Calculated properties

Sc3AuO6 (scandium gold oxide) [P-1, no. 2] by r2SCAN+D3(BJ) -> theoretical minimum direct band gap 2.431 eV